Calculated properties

r2SCAN meta-GGA predicts that a substitutional C impurity at the O site in ferroelectric orthorhombic hafnium(IV) oxide (charge +1, at a 4-fold site of O, C1 symmetry, atom: the defect's C, with 1 O and 4 Hf as neighbours) has a highest single-atom vibrational wavenumber with all other atoms frozen of 757 1/cm, an Einstein wavenumber along the intermediate principal axis (all other atoms fixed) of 636 1/cm and an Einstein-oscillator wavenumber ν̃_E for one atom vibrating along its axis of smallest force constant in an otherwise rigid lattice of 485 1/cm.
RPBE predicts that a regular Si-O bond near the HfO2/Si(001) interface (0.4 Å into the Si from interface 1, the upper (001) face of Si against HfO2, total charge 0, reaction: Si-O + H2 → Si-H + H-O) (remark: one path at one site in one model; not checked against measurements) has an initial-state energy relative to the isolated neutral site and gas-phase H2 of 0.75 eV, an apparent activation energy relative to the separated neutral site and gas-phase H2 of 2.81 eV and a final-state energy relative to the isolated neutral site and gas-phase H2 of 2.73 eV.
PBEsol on r²SCAN geometries predicts that a substitutional W impurity at the Rh site in rhodium monosilicide [Pnma] (rich limits set by the pure elements or spontaneous vacancies, ignoring other compounds) (remark: not checked against measurements) has a solution energy of W under Rh-rich conditions, relative to bulk W of 2.44 eV and a solution energy of W under Si-rich conditions, relative to bulk W of 0.67 eV.
rev-vdW-DF2//r²SCAN+rVV10 predicts that the ligand transfer F* + HI → I* + HF, which hands I to a top Hf atom (originally bonded to 6 F) on amorphous HfF4 (1.39 nm² cell) (remark: r2SCAN+rVV10 missed its lab check on barriers; one site of one small amorphous model) has an activation barrier relative to the adsorbed state of 0.57 eV, a ΔE_TS (relative to the separated reactants) of 0.22 eV, an activation energy of the reverse reaction, measured from the adsorbed products of 0.16 eV and an effective barrier including desorption, defined as the largest rise from any state to a later state of 0.71 eV.
DD-PBE0 on HSE06 geometries gives an Au substitutional adjacent to a S substitutional in diamond cubic elemental silicon (charge 0, spin 1/2, about Cs symmetry, nucleus: Si with 3 Si at 2.32 to 2.34 Å and 1 Au at 2.35 Å, 2.35 Å from the atom with the most spin) (remark: the isotropic part lacks core polarization) a ²⁹Si isotropic hyperfine coupling constant of 17.9 MHz and an anisotropic part b of the silicon-29 hyperfine interaction (where A∥ = a + 2b) of 0.50 MHz.
PBEsol ΔSCF on r²SCAN geometries predicts that a substitutional Mg impurity at the Zr site adjacent to a substitutional Ti impurity at the Zr site in monoclinic zirconium(IV) oxide [P21/c] (charge -2, atom: Mg with 7 O at 2.08 to 2.53 Å, part of the defect) (remark: such values missed their lab check, which had only other elements; the frozen core may make Mg's shifts 10 to 20% too large) has a Mg 2p XPS chemical shift vs. Mg on the Zr site (q = -2) of 0.15 eV.
r²SCAN+rVV10 on rescaled rev-vdW-DF2 geometries gives Zn in place of one Ni atom 3.4 Å below the ferromagnetic Ni(100) surface (remark: the same calculation in rev-vdW-DF2 missed its lab check on pure metals) an E_f(Zn_Ni) vs. solid Zn and FM bulk Ni of -0.38 eV and a segregation energy ΔE_seg referenced to a like site 5.2 Å beneath the surface (negative values favour this site) of 0.03 eV.
PBEsol + defect scattering theory gives the rearranged configuration of N initially on the Zr site in Zr4Al3 [P6/mmm] (begun on the 2e Zr site) (remark: not checked against measurements; a host atom left its site as it relaxed; it's magnetic in only some functionals) a Δρ_0,avg/c in the dilute limit of 45.7 μΩ cm per at.%.